First-principles data

At the MS1 level, HfCoGe in Pnma, no. 62 shows a N(E) within ~0.4 eV of E$_F$ of 0.647 states/eV per atom.
According to r²SCAN+rVV10, a neutral Mo-on-Se antisite defect ($\mathrm{Mo_{Se}}$) (site 3 of 5) in Mo$_4$S$_2$Se$_5$Te in P3m1, no. 156 (36-atom cell, chemical potentials of the pure elements) has a defect formation enthalpy ΔH$_f$ of 4.7 eV.
At the DFT-r2SCAN level, Co$_2$Ni$_3$Cu (0001) in P-3m1, no. 164 (12.1 Å thick film) shows a total magnetic moment per atom of 1.0 Bohr magnetons per atom.
At the HISS level, Na at the As position ($\mathrm{Na_{As}}$) in silver arsenate in P-43n, no. 218 (site fraction 1/4) shows a N(E) within ~0.4 eV of E$_F$ of 0.314 states/eV per atom.
According to TASK, the (100) surface of BaRuIrGe2 in I-4m2 (17.1 Å film) has a N(E) within ~0.2 eV of E$_F$ of 0.359 states/eV per atom.
According to DFT-HSE06, W at the vanadium position ($\mathrm{W_{V}}$) in Ti$_2$VMoC$_4$ in R3m, no. 160 (site fraction 1/4) has a N(E) within ~0.4 eV of E$_F$ of 0.261 states/eV per atom.
According to PBE0, a neutral S vacancy in Cs2Au2SnS4 in Fddd (36-atom cell) has a computed largest energy gap near the Fermi level of 3.436 eV and a computed highest occupied to lowest unoccupied eigenvalue gap of 3.436 eV.
According to DFT-r2SCAN, Hf$_3$Nb$_2$C$_3$N$_2$ in I4/mmm, no. 139 has a N(E) within ~0.2 eV of E$_F$ of 0.311 states/eV per atom.
According to SOGGA, Sr$_6$Pt$_2$Au (10-10) in P-31m, no. 162 (12.9 Å thick film) has a WF of 2.7 eV.
At the DFT-r2SCAN level, a neutral Ni-on-Pt antisite defect ($\mathrm{Ni_{Pt}}$) (8-fold site) in Pt$_2$Ni$_3$Sn$_4$ in P3m1, no. 156 (supercell of 36 atoms) shows an average outward displacement of the defect's nearest neighbors of -0.071 angstrom and a greatest distance moved by any host atom of 0.079 angstrom.
At the HSE12 level, Mn at the Mo position ($\mathrm{Mn_{Mo}}$) in Ta$_3$Mo$_2$ in I4/mmm, no. 139 (site fraction 1/10) shows a N(E) within ~0.4 eV of E$_F$ of 0.669 states/eV per atom.
At the PET-OMat-S (machine-learned potential) level, Sn at the In position ($\mathrm{Sn_{In}}$) (6-fold site) in In$_3$S$_4$ in I4$_1$/amd, no. 141 (site fraction 1/12) shows a substitutional energy of 0.3 eV.